We ran HSE06 on the (010) facet of CaNbBi2O8 (Cmmm, orthorhombic) (thickness t = 10.7 Å) and found that its work function is 6.09 eV.